DFT results

Formula & Symmetry & Case & Functional & Remark & Resonant phonon-scattering frequency [THz] \\
\hline
diamond cubic Si & Fd-3m & Si vacancy, charge state +2 & r²SCAN + T-matrix & not checked against measurements; the change in the bonds probably reaches beyond the atoms calculated; a lower structure may have been missed; this charge state may not be the stable one; rough, as an atom is too loosely held to be harmonic; sensitive to a small gap between the defect's levels & 2.3 \\
rutile SnO2 & - & Nb_Sn, charge state +1 & PBEsol (partly with r²SCAN force constants) + T-matrix & not checked against measurements; the defect's scattering is probably a little low; a weak resonance can come from the cell's size; the change in the bonds probably reaches beyond the atoms calculated & 2.3 \\